Simulation summary

Formula	Case	Method	Remark	Result
Mo at the coincidence-site interface joining Ru(0001) to TiN(001)	interfacial solute density of one atom per 1.01 nm², 16:11 surface cells in coincidence at 4.3°, TiN side strained by 3.1% and -0.2%	r²SCAN	not checked against measurements; an idealized interface, with no sites tried inside the TiN	solute segregation energy to the free Ru fracture surface relative to a substitutional site in bulk Ru (negative if bound) -0.43 eV
Sn at the coincidence interface of Ru(0001) with Si-terminated 3C-SiC(111)	one solute atom per 0.76 nm², matched at 4:3 surface cells, rotated by 30°, SiC strained by 1.4% and 1.4%	r²SCAN	not checked against measurements; an idealized interface, with no sites tried inside the SiC; includes a transfer of charge that parted faces wouldn't have	ΔE_seg (free surface) for a solute moving from a bulk Ru substitutional site onto the SiC fracture surface, negative if bound -2.13 eV
silver at the (10-13)[1-210] symmetric tilt grain boundary in hcp ruthenium	0.67 nm² per solute atom	r²SCAN	not checked against measurements; the host has moments that may be an artifact	free surface segregation energy E_seg (bulk Ru substitutional reference, most stable site on either fracture surface, exothermic negative) -2.39 eV
Pt at the coincidence interface of Ru(0001) with β-Si3N4(0001)	one solute atom per 1.58 nm², matched at 25:3 surface cells, rotated by 30°, Si3N4 strained by 2.6% and 2.6%	r²SCAN	not checked against measurements; an idealized interface, with no sites tried inside the Si3N4; the fracture surfaces are metastable	solute segregation energy to the free Ru fracture surface relative to a substitutional site in bulk Ru (negative if bound) -0.76 eV